compound, symmetry, functional, remark, net magnetization [μB/atom]
wolframite-type GaTaO4, P2/c, r²SCAN+rVV10, -, 0.0
Co3 La1 Ni2, "P6/mmm, no. 191", r²SCAN+rVV10, the magnetic order is undecided, 0.8
Br5 Rb1 Re1, "C2/m, no. 12", r²SCAN+rVV10, the magnetic order is undecided, 0.4
Cu1 F12 Pb5, "Amm2, no. 38", DFT-r2SCAN, -, 0.0
Lu5 O12 Re2, "C2/m, no. 12", DFT-PBEsol, -, 0.0
spinel Co3O4, -, r²SCAN+U+rVV10, -, 0.0
As1 Be1 Li1 O3, "P21, no. 4", DFT-HSE06, -, 0.0
NiTiN2, R-3m, r²SCAN+rVV10, -, 0.0